With GFN1-xTB (tight binding), we obtain for zincblende gallium arsenide (under uniaxial strain of +1.6% in the [110] direction, other dimensions fixed) a lowest zone-center optical phonon frequency (negative if imaginary) of 203.4 cm-1.
With PBE, we obtain for tetragonal BiGe<sub>2</sub>LiO<sub>6</sub> in P4/mmm a formation energy from the elements of -1.4 eV atom⁻¹.
With rVV10, we obtain for CuCoNi2Al4 in Pmmm an electronic density of states near the Fermi level (within about 0.2 eV) of 0.463 states/eV per atom.
With PBE, we obtain for BrCsI<sub>2</sub>Pb perovskite in P4/mmm (remark: doubtful: it includes the strain energy of another functional's geometry) a total energy with respect to the Pmmm structure of -19.25 meV atom⁻¹.
With MACE-MPA-0 (machine-learned potential), we obtain for monoclinic manganese pyrophosphate in P2<sub>1</sub>/c (remark: not the ground state) a total energy with respect to the C2/m structure of 2.54 meV atom⁻¹.
With PBE+D3(BJ), we obtain for CdHg5S6 in Pm a formation energy from the elements of -0.4 eV atom⁻¹.
Calculations on shcherbinaite (vanadium pentoxide) with r2SCAN yield an electron effective mass of 2.76 m0.
Calculations on rhombohedral AlGa<sub>4</sub>NP<sub>4</sub> in R3m with PBEsol yield a volume per atom of 18 Å³/atom.
With PBE, we obtain for tetragonal As<sub>4</sub>Fe<sub>4</sub>RbSm in P4/mmm an a of 3.980 Å and a lattice parameter c of 11.98 Å.
Calculations on Ru2Cl5Br in Amm2, No. 38 with PBE+D3(BJ) yield an a of 5.654 Å, a b-axis length of 10.53 Å, a lattice parameter c of 6.198 Å, a calculated density of 4.134 g/cm3, a ⟨d<sub>NN</sub>⟩ of 2.372 Å and a shortest Br–X distance (X in the first shell) of 2.482 Å.
Calculations on monoclinic ordered Ge<sub>0.25</sub>Si<sub>0.75</sub>O<sub>2</sub> in C2 (uniaxial strain ε = -0.5% along [010]) with PET-MAD-S 1.6 (machine-learned potential) yield a strain energy per atom of 0.051 meV atom⁻¹ and a uniaxial tensile stress (negative in compression) of -0.235 GPa.
With PBE0+D3(BJ)-ATM, we obtain for tetragonal O<sub>8</sub>Sc<sub>2</sub>TaV in I-4 ((001) biaxial strain, ε<sub>∥</sub> = +3%, ε<sub>⊥</sub> = 0) a calculated lowest direct bandgap of 4.809 eV.